unsupported 4-cation-layer HfO2 (101) slab cleaved from the tetragonal P42/nmc phase, 3.6 x 3.6 x 5.2 Å reference cell for hkl, uncovered surfaces by r2SCAN+rVV10 (remark: not checked against measurements) => ⟨q_Bader⟩ of cations in cation layer 1 (surface layer = 1, average of both faces) 2.67 e, ⟨q_Bader⟩ of cations in cation layer 2 (surface layer = 1, average of both faces) 2.68 e
isolated slab with 3 metal-atom layers built from bulk ferroelectric Pca21 ZrO2 in the (111) orientation, polar axis: c, supercell: 1×2, negative-to-positive face transfer: 1 O²⁻ per 92 Å² by r2SCAN+rVV10 (remark: not checked against measurements) => average cation Bader charge in cation layer 1 (counted from the positive polar surface) 2.64 e, average cation Bader charge in cation layer 2 (counted from the positive polar surface) 2.67 e, average cation Bader charge in cation layer 3 (counted from the positive polar surface) 2.64 e
vacuum-separated Hf0.5Zr0.5O2 (-101) slab containing 8 cation layers and constructed from the monoclinic structure (space group P21/c), alternating Hf and Zr planes, 5 H2O adsorbed per 35 Å² cell on each surface by r2SCAN+rVV10 (remark: not checked against measurements) => ⟨q_Bader⟩ of cations in cation layer 1 (surface layer = 1, average of both faces) 2.68 e, ⟨q_Bader⟩ of cations in cation layer 2 (surface layer = 1, average of both faces) 2.66 e, ⟨q_Bader⟩ of cations in cation layer 3 (surface layer = 1, average of both faces) 2.66 e, ⟨q_Bader⟩ of cations in cation layer 4 (surface layer = 1, average of both faces) 2.66 e